At the r2SCAN+rVV10 level, the (100) surface of TlSnPS4 (Pna21) (ending in 2 S over P) shows a surface energy per unit area of 0.3 J/m^2. According to r2SCAN with HSE06 band edges, V_O in BaY2O4 (Pnma) (Wyckoff site 4c, atomic coordinates 0.07, 0.25, 0.57) (remark: further charges may be stable) has an emission linewidth at room temperature for hole capture by the +1 charge state of 0.59 eV. At the r2SCAN+rVV10 with HSE06 band edges level, V_S in Bi2Ge2S5 (P-3m1) (Wyckoff site 1a, (x, y, z) = (0, 0, 0), atomic chemical potentials minimizing the defect formation energy) (remark: further charges may be stable; By its imaginary polar vibration the perfect crystal would distort at 0 K, and these numbers are for the undistorted form) shows an E_f(q = +2, EF = E_VBM) of -1.57 eV, an E_f(q = +1, EF = E_VBM) of -0.59 eV and an E_f(q = 0, EF = E_VBM) of 0.40 eV. At the r2SCAN+rVV10 level, the (0001) face of Zr5Te6 (P-3m1) (3 Te termination above 3 Te and 7 Zr) shows a work function of 4.8 eV. At the HSE06 level, the (0001) face of BaZn(CO3)F2 (P6_3/m) (F termination above Ba, from the bulk band edges) shows an IP of 7.1 eV. At the r2SCAN+U level, the (110) face of MnFeO(BO3) (Pnma) (a half layer of O termination above B) shows a lowest empty surface level below the bottom of the conduction band of 0.37 eV and an azimuthally averaged tensile surface stress of 2.1 N/m. According to RPA+ on HSE06's orbitals, interstitial hydrogen diffusion in MoS2 (bulk 2H, charge state -1) (remark: The program warned of gap_may_close; this method missed its lab check) has a migration barrier in the (0 0 1) plane of 0.38 eV. According to r2SCAN with HSE06 band edges, S_Zn in Zn2OS (I-42d) (growth conditions giving the lowest defect formation energy) (remark: further charges may be stable) has an E_f(q = +2, EF = E_VBM) of 1.15 eV, an E_f(q = +1, EF = E_VBM) of 2.21 eV and an E_f(q = 0, EF = E_VBM) of 3.23 eV. At the r2SCAN+rVV10 level, the (001) face of AuInSe2 (I-42m) (Au termination above 2 Se) shows an azimuthally averaged tensile surface stress of 0.0 N/m. At the DD-RSH-CAM level, N_O in Na4MgTeO6 (C2) (Wyckoff site 4c, atomic coordinates 0.2, 0.65, 0.71) shows a donor level (+1/0) above Ev of 3.03 eV, a donor level (+1/0) below Ec of 3.95 eV, an acceptor level (0/-1) above Ev of 4.88 eV and an acceptor level (0/-1) below Ec of 2.10 eV. According to r2SCAN+rVV10, PdF2 (P2_1/c) has a layer exfoliation energy of 22.6 meV/Å^2, an energy cost per atom of exfoliating a layer of 85 meV atom⁻¹, an interlayer binding energy for an energetically more favourable stacking of 25.1 meV/Å^2, a monolayer E_vac − E_VBM of 7.05 eV and a monolayer electron affinity of 5.75 eV. According to r2SCAN+U, CaTiF5 (C2/c) has a Ti–F nearest-neighbor distance of 1.90 Å and a Ca–F nearest-neighbor distance of 2.23 Å. According to HSE06, the (Mg_In–O_P) defect complex in zinc blende InP has a net magnetic moment of the defect with charge 0 of 0 μ_B. At the HSE06 level, the (Mg_Hf–Cu_i) defect complex in monoclinic HfO2 (P2_1/c) (remark: the host may rearrange around Mg_Hf(+2)) shows a binding energy of the complex (Fermi level at the host's own trapped hole's level, energy released on pairing) of -0.35 eV. According to r2SCAN, the (10-14) face of Sr2NBr (R-3m) (Sr termination above NBr) has a vertical relaxation of surface strontium (negative towards the centre of the slab) of -0.11 Å. According to r2SCAN, the (111) surface of half-Heusler MnPtSn (F-43m) (ending in Sn over Pt) has a work function of 4.5 eV.